Calculated properties

| compound | case | theory | remark | O 1s BE shift (initial state only) vs. mean O BE of the defect-free film [eV] | initial-state contribution to the O 1s binding energy shift, referenced to the same atom with no defect present [eV] |
|---|---|---|---|---|---|
| a-InGaZnO4 (low density, 4.75 g/cc) | O atom (bonded to 2 In and 1 Zn; 3.59 Å from the defect) at an O vacancy holding one H (charge +1; as H on metal; the missing O was bonded to 2 Ga and 1 Zn; nearest metals Zn at 2.0 Å, Ga at 2.5 Å, Ga at 3.3 Å, In at 3.6 Å and In at 3.7 Å) | r2SCAN meta-GGA | not checked against measurements; a learned potential made the glass; includes a lasting rearrangement of the glass; without the cell's charged background, about 0.2 eV higher per unit of positive charge; with the core hole its sign may differ | -0.53 | -0.25 |